First-principles data

## Ti-Co-Ni-Zn compound TiCoNiZn [#216]
DFT (PBEsol) results
formation energy: -0.4 eV/atom

## Ni5Al3 [P3m1], no spin
optPBE-vdW results
volume: 12 Å³/atom

## ordered Sn<sub>1.5</sub>Ge<sub>0.5</sub>N [#194]
r2SCAN meta-GGA results
formation energy: 0.5 eV/atom

## ordered AlP<sub>0.2</sub>Sb<sub>0.8</sub> [#82]
r2SCAN meta-GGA results
formation energy: -0.3 eV/atom

## V-Mo compound V<sub>3</sub>Mo<sub>2</sub> [#166], +3% uniaxial deformation along [11-20], cell otherwise fixed
r2SCAN meta-GGA results
density of states within about 0.2 eV of the Fermi level: 0.926 states/eV per atom
energy relative to the unstrained cell: 11.41 meV/atom
uniaxial stress, positive in tension: 8.009 GPa

## magnesium copper indium selenide (Mg<sub>2</sub>CuInSe<sub>4</sub>) [#1], P1 ordering, 50% unlike pairs
r2SCAN meta-GGA results
density: 4.432 g/cm³
mean distance to the nearest neighbour: 2.499 Å
lattice constant a: 7.948 Å
lattice constant b: 7.961 Å
lattice constant c: 8.325 Å

## strontium copper tin germanide (Sr<sub>2</sub>Cu<sub>2</sub>SnGe<sub>3</sub>) [#38]
DFT (PBEsol) results
bulk modulus: 64 GPa

## B2 In4 P5 Sb1 [#156], lattice fixed to that of Ga<sub>4</sub>B<sub>2</sub>P<sub>5</sub>Sb
r2SCAN meta-GGA results
remark: doubtful
density of states within about 0.4 eV of the Fermi level: 0.121 states/eV per atom

## Hf3TaSe8 [P-3m1]
HSE06 hybrid DFT results
density of states within about 0.4 eV of the Fermi level: 0.195 states/eV per atom

## C<sub>26</sub>H<sub>16</sub>O<sub>2</sub> [#14], (010)-plane biaxial strain: +3%
HSE06+D3(BJ) results
calculated band gap: 2.6 eV

## La4Ir3Ga [Pmm2], at 3 GPa
DFT (PBEsol) results
volume: 23 Å³/atom

## Al1 Cu2 O2 Se2 Y1 [#99]
r2SCAN meta-GGA results
volume: 15 Å³/atom

## Sn2ZnCdTe4 [P3m1], +2% biaxial strain in the (0001) plane
r²SCAN+rVV10 results
calculated smallest direct gap: 0.577 eV

## Sc-Ti-Zr compound ScTiZr<sub>6</sub> [#187]
r2SCAN meta-GGA results
volume: 23 Å³/atom

## YCuO3 [R-3c]
DFT (PBEsol) results
density of states within about 0.2 eV of the Fermi level: 0.243 states/eV per atom

## Cr-Pd compound CrPd<sub>12</sub> [#204]
r2SCAN meta-GGA results
remark: not the ground state
lowest optical phonon at the zone centre (negative if imaginary): -200.1 cm⁻¹